{"compound": "adsorbate-free Co (0001) facet", "system": "Cl atom (in Cl4W; bonded to W) of the adsorbed product of the step WCl5 → WCl4* + Cl*, 1.19 nm⁻² coverage", "method": "r²SCAN+rVV10", "remark": "the program warned about the relaxation's electronic state; the product may have lower forms", "bond length Cl-W [Å]": 2.29, "height above the adsorbate-free surface's top heavy atom [Å]": 3.3}